DFT results

compound & symmetry & functional & formation energy from the elements [eV per atom] \\
\hline
sodium palladium arsenide NaPdAs & P6$_{3}$/mmc, no. 194 & r2SCAN meta-GGA & -0.37 \\
LiSc4Mg5 & P4/mmm & DFT (PBE) & -0.04 \\